Computed values

compound, symmetry, theory, remark, mixing energy relative to WIrO4 and MoIrO4 in the P21/c structure [meV per atom]
MoWIr2O8, P-1, TPSS, doubtful: it includes the strain energy of another functional's geometry, -11.04